According to LAK on r2SCAN+rVV10 geometries, HfS2 (P-3m1) with P on 1.04% of the S sites (3.1×10²⁰ cm⁻³) (layered bulk, neutral dopants in a periodic supercell, undoped r2SCAN+rVV10 lattice parameters, without SOC) (remark: not checked against measurements) has a VBM shift upon doping, with host-core alignment of 0.008 eV, an unfolded spectral weight of the valence band maximum of 72 %, a P contribution to the valence band maximum of 3.9 %, a spin splitting at the top of the valence band (E_minority − E_majority) of -0.047 eV, a conduction-band shift ΔEc relative to the undoped crystal, aligned at the host cores of 0.009 eV and a band-unfolding weight of the CBM state of 99 %.
At the LAK on r2SCAN geometries level, an H atom (neighbours Ga at 1.58 Å (which has 5 O), Ga at 2.08 Å (3 O); nearest O at 2.45 and 2.56 Å) at an O vacancy holding one H (charge -1; as H on metal; the missing O was bonded to 4 Ga; nearest metals Ga at 1.4 Å, Ga at 1.8 Å, Ga at 2.3 Å, Ga at 2.5 Å and Ga at 3.3 Å) in amorphous In-Ga oxide (In:Ga = 1:5) (remark: such values missed their lab check, which had only other elements; a learned potential made the glass; it may ionize in a larger cell; metals trap two of the electrons, and in HSE06 such forms are almost never as stable as charge +1) shows a C_Q(²H) of 0.078 MHz and a ηQ of 0.14.
At the HISS level, C on O's site in hexagonal La2O3 (P-3m1) (net spin 0 μB at charge +4 and 1 μB at charge +3, in a metastable form at charge +4) (remark: one charge is never the lowest (negative U); from an extrapolated curve; such barriers missed their lab check, and real ones can be far lower) shows a classical thermal barrier for electron capture from the 1D configuration-coordinate model, starting charge state +4 of 0.41 eV.
According to HSE06, F on O's site next to interstitial H in theta-Al2O3 (C2/m) (charge +1, spin 1/2, on the O site with 3 Al at a mean 1.83 Å, about C1 symmetry, nucleus: O with 4 Al at 1.77 to 2.00 Å, 2.25 Å from the atom with the most spin) (remark: this charge is never the stable one) has a ¹⁷O isotropic hyperfine coupling constant of -28.4 MHz, a ¹⁷O anisotropic HFCC A_aniso (A∥ = A_iso + 2A_aniso) of -5.98 MHz, a nuclear quadrupole coupling constant of ¹⁷O of -0.84 MHz, a quadrupolar asymmetry parameter ηQ of 0.21, a N↑ − N↓ in the atom's Voronoi cell of 0.033 electrons and a s-orbital spin population in the atom's PAW sphere of 0.003 electrons.
According to r2SCAN+rVV10, a Cl atom (bonded to Ge) of intact adsorbed GeCl4 on bare Ir(111) (coverage 0.98 per nm²) (remark: partly dissociated, with a bond stretched by over 18%; at best metastable, as a reacted form is lower) has an interatomic distance between bonded Cl and Ge atoms of 2.15 angstrom and a vertical distance above the highest heavy atom of the adsorbate-free surface of 4.6 angstrom.
According to HSE06 on r2SCAN geometries, an O atom (bonded to 2 Ga and 1 Zn; 3.07 Å from the defect) at an O vacancy holding one H (charge +1; as H on metal; the missing O was bonded to 2 Ga and 1 Zn; nearest metals Zn at 1.7 Å, Ga at 1.8 Å, Ga at 3.1 Å, Ga at 3.3 Å and Ga at 3.3 Å) in amorphous Ga-Zn oxide (Ga:Zn = 2:1) (remark: such values missed their lab check; a learned potential made the glass) has a C_Q (e²qQ/h) of ¹⁷O of 4.33 MHz.
At the LAK on r2SCAN geometries level, an O atom (bonded to 2 In and 1 Ga; 3.54 Å from the defect) at interstitial H (charge +1; as a hydroxyl; nearest metals Ga at 2.4 Å, Ga at 2.5 Å, Ga at 2.5 Å, Ga at 2.6 Å and In at 3.2 Å) in amorphous In-Ga-O with In:Ga = 1:1 (remark: such values missed their lab check; a learned potential made the glass) shows a C_Q (e²qQ/h) of ¹⁷O of 6.62 MHz.
At the r²SCAN level, the C-C pair (C off-centre on a vacant Ni site) in NiSi (Pnma) (MnP type structure, 96-site supercell, 2.78 Å apart, on lattice sites 2.65 Å apart, sharing no host neighbours, one C beside 3 Si and 1 Ni, one C beside 4 Si) shows a shortest of the 2 different C off-centering distances d_off of 0.97 angstrom and a C displacement from the ideal lattice site (larger of 2 distinct values) of 1.03 angstrom.
According to optB88-vdW//rev-vdW-DF2, H loss from cyclo[CH2CH2CH2CH2CH2CH2CH2CH2]* to the surface, giving cyclo[CH2CH2CH2CH2CH2CH2CH2CH]* + H*, on Pt(111) (remark: the same calculation in rev-vdW-DF2 missed its lab check) has a reaction barrier measured from the adsorbed reactant of 0.81 eV and a transition-state energy referenced to the vapour-phase reactant of -0.17 eV.
At the DD-r2SCAN + one-dimensional multiphonon theory with HSE06 coupling level, Si-site Au (Au_Si) in zinc-blende Si0.5Ge0.5 (F-43m) (alloy with ordered site occupancy, spin-only moment 2 μ_B at charge state +1, 1 μ_B at charge state 0) (remark: the spin is unsure; a lower electronic state was found; from an extrapolated curve; such values missed their lab check badly, and real capture can be far faster) shows a direct multiphonon hole capture cross-section at 300 K, charge state 0 of 3.3e-14 cm².
According to rev-vdW-DF2, the band of the bend of CH bonded to two C and W (mixed with the C-C stretch of CH bonded to two C and W; the highest in wavenumber of 7 such; 3 modes per cell) at the reacting site after the step aniline → NHPh* + H* (aniline dissociates at a bond to H) on bare W(110) (1.1 nm² cell) (remark: not checked against measurements; the product may have lower forms) has a per-cell infrared absorption intensity for light polarized normal to the surface of 0.7 km/mol.
At the HSE06-D3(BJ)//r2SCAN+rVV10 level, the reaction O-H* + GaEt3 → O-GaEt2* + C2H6 (first ligand exchange) on OH-covered a-InGaZnO4 with 6.9 OH sites per nm² (lateral cell size 1.16 nm²) (remark: one patch of a glass that a learned potential made) shows a lowest unoccupied energy level of the product slab with respect to vacuum, without any gaseous by-product of -3.81 eV.
According to LAK on r2SCAN geometries, a Ga atom (bonded to 4 O at 1.84 to 1.99 Å) in amorphous In-Ga oxide (In:Ga = 1:2) (defect-free, quenched sample 7) (remark: such values missed their lab check; a learned potential made the glass) has a ⁷¹Ga quadrupole coupling C_Q (eQV_zz/h) of 25.8 MHz.
At the HSE06 level, an N vacancy near the interface of Si3N4 on the polar faces of Al0.25Ga0.75N (1.4 Å deep in Al0.25Ga0.75N, measured from interface 1 (metal-polar (0001) face of Al0.25Ga0.75N against Si3N4), 4 Ga neighbours) (remark: one site in one model; this method missed its lab check) shows a spacing of the (q/q−1) and (q+1/q) charge transition levels, U_eff = ε(q/q−1) − ε(q+1/q), at q = +2 of -0.19 eV, a spacing of the (q/q−1) and (q+1/q) charge transition levels, U_eff = ε(q/q−1) − ε(q+1/q), at q = +1 of 2.71 eV and a spacing of the (q/q−1) and (q+1/q) charge transition levels, U_eff = ε(q/q−1) − ε(q+1/q), at q = 0 of 0.22 eV.
According to LAK on r2SCAN geometries, a Ga atom (bonded to 4 O; 2.84 Å from the defect) at interstitial H (charge -1; as a hydroxyl; nearest metals Ga at 2.3 Å, Zn at 2.6 Å, In at 2.7 Å, Ga at 2.8 Å and In at 2.8 Å) in amorphous In-Ga-Zn oxide (In:Ga:Zn = 3:1:2) (remark: such values missed their lab check; a learned potential made the glass; it may ionize in a larger cell; metals trap two of the electrons, and in HSE06 such forms are almost never as stable as charge +1) has a ⁷¹Ga quadrupole coupling C_Q (eQV_zz/h) of 17.8 MHz.
At the r2SCAN+rVV10 level, perovskite PbTiO3:Zr (4 Zr_Ti per 8 f.u.) (SQS (one configuration), zero-stress relaxation, space group Cc) (remark: not checked against measurements) shows an O weight at the valence band maximum (VBM) of 0.67, a Pb weight at the valence band maximum (VBM) of 0.31, a relative contribution of Ti orbitals to the CB edge of 0.81, a relative contribution of O orbitals to the CB edge of 0.10 and a relative contribution of Zr orbitals to the CB edge of 0.06.
According to PBEsol ΔSCF on HSE06 geometries, an Al atom (bonded to 4 O at 1.76 to 1.81 Å; 2.6 Å from the defect's centre; 3.3 Å into the amorphous Al2O3 from the interface) at an O vacancy (charge +2; 5.2 Å into the amorphous Al2O3 from the interface) in a stack of amorphous SiO2 with an amorphous Al2O3 overlayer (remark: atoms' shifts narrowly missed their lab check; one small model of the interface; includes a wider rearrangement of the stack; the frozen core made Al's shifts 12% off in test molecules) has an Al 2p chemical shift relative to the same atom in the absence of the defect of 0.48 eV, an initial-state part of the defect-induced Al 2p BE shift (same atom, with vs. without the defect) of 0.40 eV and a core-hole screening contribution to the Al 2p shift with respect to the same atom in the absence of the defect of 0.08 eV.
According to ωB97M-V//r2SCAN+rVV10, the ligand transfer F* + SiCl4 → Cl* + SiFCl3, which hands Cl to the added Zr atom (originally bonded to 6 F; already with 2 Cl in place of as many F) on β-ZrF4(100) with one added ZrF4 unit (A = 1.54 nm² per surface cell) (remark: not checked against measurements) has an E_ads of the reactant prior to reaction (more negative = stronger binding) of -0.64 eV, a reaction energy with products still adsorbed, relative to the separated reactants of -0.14 eV and an overall reaction energy for the lowest-energy surface structure found, separated reactants to separated products of -0.23 eV.
According to HISS, As on Si's site next to interstitial Si in diamond cubic Si (Fd-3m) (net spin 0 μB at charge +1 and 1 μB at charge 0) (remark: it has rearranged away from the named sites; the carrier moves to other atoms on the way, and a lower barrier may exist; one vibration describes it poorly; such barriers missed their lab check, and real ones can be far lower) has an electron capture barrier from Marcus theory (initial charge state +1) of 0.23 eV.
At the rev-vdW-DF2 level, the band of the antisymmetric C-H stretch of CH3 bonded to Si (6 modes per cell) at the reacting site after the step SiMe3(NMe2) → SiMe3* + NMe2* on adsorbate-free monoclinic ZrO2(-111) (A_cell = 1.3 nm²) (remark: the product may have lower forms) shows an average interatomic distance in the bonds that stretch of 1.103 angstrom.
At the harmonic transition-state theory on r2SCAN+rVV10//rev-vdW-DF2 level, the reaction Al(CH3)2Cl* → Al(CH3)2* + Cl* on Al/Ni-terminated NiAl(110) precovered with 3.2 PF3 per nm² (0.94 nm² cell) (remark: the same calculation in rev-vdW-DF2 missed its lab check on clean surfaces' barriers; it may split as it lands; no saddle was found on the path; may be too fast, as any rise to the separated fragments isn't counted) shows a log10 of the forward rate constant in s⁻¹ at 200 °C of 12.4, a log10 of the forward rate constant in s⁻¹ at 300 °C of 12.6 and a log10 of the forward rate constant in s⁻¹ at 400 °C of 12.7.
According to HISS + transition-state theory with a kT/h prefactor, an intact Si–N bond near the interface between Si3N4 and Si(001) (1.7 Å into the amorphous Si3N4 from interface 2, total charge 0, reaction: among the atoms of Si-N + H2, a step that breaks H-H and forms Si-H and N-H) (remark: one path at one site in one model; a more direct path may be much lower; not checked against measurements) has a common logarithm of the forward rate coefficient in s⁻¹, with zero-point correction, at 125 °C of -20.2, a common logarithm of the forward rate coefficient in s⁻¹, with zero-point correction, at 400 °C of -6.4, a decadic logarithm of the ZPVE-corrected rate constant of the reverse reaction in s⁻¹ at 125 °C of -0.7 and a decadic logarithm of the ZPVE-corrected rate constant of the reverse reaction in s⁻¹ at 400 °C of 5.1.
At the PBE0-D3(BJ)/SMD//B3LYP-D4 level, the H2F3⁻-induced splitting of the Si–N bond of the water-solvated silicon nitride cluster Si(NH2)(OH)2-NH2 (3 extra explicit H2O, [etchant] = 1 M, associative alternative to the lowest pathway found) (remark: this method missed its lab check; ωB97M-V's Si-N barriers are far below those from measured etch rates) shows an effective activation Gibbs energy at 25 °C (maximum rise above the lowest preceding minimum, reactants included) of 40.6 kJ/mol.
At the r2SCAN+rVV10//rev-vdW-DF2 level, an adlayer of CO on Al/Cu-terminated θ-CuAl2(101) (1.41 nm² cell) (remark: not checked against measurements) shows an integral adsorption energy per adsorbate at 0.7 nm⁻² (negative if bound) of -0.74 eV and an integral adsorption energy per adsorbate at 4.3 nm⁻² (negative if bound) of -1.01 eV.